{"compound": "Ba7N6Ti", "space_group": "Pbcn", "method": "r2SCAN + spin-orbit coupling", "valence spin splitting [meV]": 0.00, "valence spin splitting coefficient α [eV Å]": 0.00, "conduction spin splitting [meV]": 0.00, "conduction spin splitting coefficient α [eV Å]": 0.00}
{"compound": "C20H10N4O4", "space_group": "Cmce", "method": "r2SCAN+rVV10", "electron density of states mass [m_e]": 3.7, "effective density of conduction states at 300 K [per cm³]": 1.8e+20, "distance to the next conduction band [eV]": 0.14, "hole mass [m_e]": 13, "hole density of states mass [m_e]": 9.0, "effective density of valence states at 300 K [per cm³]": 6.8e+20}
{"compound": "Hf2RhV2", "space_group": "I4/mmm", "method": "DFT (r2SCAN)", "states at the Fermi level [per eV per atom]": 0.77}
{"compound": "NiRh2Ru3", "space_group": "P-1", "method": "DFT (r2SCAN)", "magnetisation [T]": 0.10, "spin polarisation at Fermi level [%]": 4}